DFT results

crystal, system, method, remark, shortest bond from adsorbate Si to surface Mo [Å], shortest bond from adsorbate H to surface Mo [Å], longest Si-H bond length within the adsorbate [Å], Si-Si bond length within the adsorbate [Å]
Si2H6 adsorbed on Mo(110) precovered with 7.1 F per nm², 1.12 nm² cell, rev-vdW-DF2, "the layer rearranges into a higher form than its reference, and a lower one may exist; an adsorbate has partly split; an adsorbed state may be short-lived; it may split as it lands", 2.52, 1.83, 1.72, 2.80